aqueous cleavage of the Si-O bond of Si(CH3)3-OSi(OH)3 (a cluster model of a silylated oxide or low-k film) by NH2OH (by its O), microsolvated by 3 additional H2O, c(etchant) = 1 mol/L, direct path without an adduct; LC-ωPBE-D3(BJ)/SMD//B3LYP-D4 (remark: this method missed its lab check; a lower path may exist); Gibbs energy barrier at 25 °C (largest rise from the reactants or any minimum reached first): 120.3 kJ/mol; log10 of the Eyring rate per bond in s⁻¹ (25 °C, 1 mol/L of etchant): -8.3
TiO2 in non-crystalline form, reaction Ti-O + H2 → Ti-H + H-O of one molecule with one Ti-O bond, one representative bond, d(Ti–O) = 1.92 Å, forming ∠Ti–O–Ti = 97° and 155°, attacked Ti bound to 6 O, leaving O to 3 Ti; r2SCAN+rVV10 (remark: a learned potential made the glass; other bonds change too; reducing the cations instead may be far more favourable; the attacked bond doesn't fully break); zero-point correction to the transition-state energy (relative to the free gas and the empty glass): 0.21 eV
OH/H-terminated Si(100)-(2×1) (one of each per dimer, all OH on the same side of the dimer row), band of the torsion of CH3 bonded to C (mixed with the skeletal bend at Hf bonded to three N and O; skeletal bend at N bonded to two C and Hf; one mode per cell) at the reacting site after the step O-H* + Hf(NEtMe)4 → O-Hf(NEtMe)3* + HNEtMe, 1.2 nm² surface cell; DFT (PBEsol) (remark: not checked against measurements; the product may have lower forms; rough, from few k-points); infrared intensity (per cell, summed over both in-plane directions): 11 km/mol
wurtzite InN [P6_3mc, #186], As in an interstitial position, each chemical potential set to the energy per atom of the pure element; rev-vdW-DF2 with HSE06 band edges (remark: an unsure finite-size correction; a lower state may be missing; not checked against measurements); formation energy with Fermi level in mid gap: 2.34 eV; most stable charge with Fermi level in mid gap: 3 e
monoclinic ZrO2, oxygen divacancy, charge +1, spin 1/2, on the O site with 4 Zr at a mean 2.21 Å and the O site with 3 Zr at a mean 2.09 Å, about C1 symmetry, nucleus: Zr with 6 O at 2.05 to 2.18 Å, 4.14 Å from the atom with the most spin; r2SCAN on HSE06 geometries; net spin on the atom (in its Voronoi cell): 0.177 electrons
gas-phase dissociative ionization e⁻ + MoCpH → MoH⁺ + Cp + 2 e⁻; PBE0-D3(BJ)//ωB97X-D3(BJ) (remark: not checked against measurements; a ground state's spin is unsure); thermochemical threshold energy at 0 K: 10.65 eV
aqueous-phase Si–O bond scission in the SiO2 cluster model Si(OSiH3)2F-OSiH3 by HF in the presence of acetic acid, explicit solvation by 3 extra waters, 1 molar etchant in preassociated form, associative channel; ωB97M-V/SMD//B3LYP-D4 (remark: this method missed its lab check); gas-phase electronic part of the Gibbs energy barrier at 25 °C: -21.2 kJ/mol; continuum solvation part of the Gibbs energy barrier at 25 °C: -11.5 kJ/mol; zero-point part of the Gibbs energy barrier at 25 °C: 11.6 kJ/mol; thermal enthalpy part of the Gibbs energy barrier at 25 °C: -2.6 kJ/mol; entropic (-TΔS) part of the Gibbs energy barrier at 25 °C: 67.7 kJ/mol
metathesis reaction SiCl(CH3)3 + AlH3 → SiHCl(CH3)2 + AlH2(CH3) in the gas phase; ωB97M-V//ωB97X-D3(BJ) (remark: not checked against measurements); activation enthalpy at 298 K (from separated reactants, singlet path): 94.0 kJ/mol
isolated system of one neutral sodium atom and one neutral nickel atom, lowest state identified, negative values mean the nickel end is negative; scalar-relativistic r2SCAN; dipole moment (0.45 Å apart): 1.13 D; dipole moment (0.5 Å apart): 1.11 D; dipole moment (0.6 Å apart): 1.28 D; dipole moment (0.7 Å apart): 2.07 D; dipole moment (0.8 Å apart): 3.70 D; dipole moment (0.9 Å apart): 4.06 D
a-Al2O3 (7.2 OH/nm²), N atom (bonded to 2 C and Si, and to Al of the surface) of intact adsorbed SiH3(NEt2), areal coverage of 0.90 per square nanometer; PBEsol ΔSCF on r2SCAN+rVV10 geometries (remark: not checked against measurements; one small patch, and a learned potential made the glass; the surface is metastable, as it has a lower form); core-level N 1s binding-energy shift (relative to N bonded to 2 C and Si in gaseous SiH3(NEt2)): 0.76 eV
interstitial H near the interface of Al2SiO5 on GaN(0001), 5.1 Å into the GaN from interface 2, the N face, (000-1), of GaN against Al2SiO5, bonded to 1 Ga + 1 N at charge +1, bonded to 3 Ga at charge -1; hybrid DFT (HSE06) (remark: one site in one model; this method missed its lab check); effective correlation energy U (charge 0): -1.74 eV
decomposition of chemisorbed or physisorbed Ti(NH2) to surface-bound Ti(NH) and H on N/Ti-terminated TiN(100); RPBE//rev-vdW-DF2 (remark: this method puts whole depositions too far uphill); reaction energy (each species adsorbed separately): 0.52 eV
clean Mo(110), reaction NH3 → NH2* + H* (dissociative adsorption), 1.12 nm² supercell; r2SCAN+rVV10; Bader charge of the reacting Mo atom at the transition state: 0.21 e; Bader charge of the reacting N atom at the transition state: -1.20 e; Bader charge of the reacting H atom at the transition state: 0.05 e
am-InGaZnO4, O atom (bonded to 2 Ga; to 3 Ga without the defect; 1.71 Å from the defect) at interstitial H (charge -1; as a hydroxyl; nearest metals Zn at 2.3 Å, Ga at 2.3 Å, Ga at 2.5 Å, Ga at 2.6 Å and Zn at 2.9 Å); LAK on r2SCAN geometries (remark: such values missed their lab check; a learned potential made the glass; it may ionize in a larger cell; metals trap two of the electrons, and in HSE06 such forms are almost never as stable as charge +1); quadrupole coupling C_Q of ¹⁷O: -4.31 MHz
CH3NCH/CoSi2(111) (Si-terminated, Si precoverage 13.5 nm⁻²), supercell area of 1.12 nm²; rev-vdW-DF2 (remark: this method missed its lab check on clean surfaces; the surface itself rearranges); formation energy (against CH4(g), NH3(g) and H2(g)): 1.83 eV; change in adsorption energy from the clean surface (positive if weaker): -0.06 eV
Cu [Fm-3m, #225], randomly distributed C interstitials, 12.0 defects per 100 lattice sites; DFT (PBEsol); root-mean-square displacement of the atoms from their lattice sites: 0.12 Å; largest principal strain against the perfect crystal at equal volume (in any cell, uncertain by up to 2 points): 0.4 %; mean number of Cu neighbors of an interstitial: 6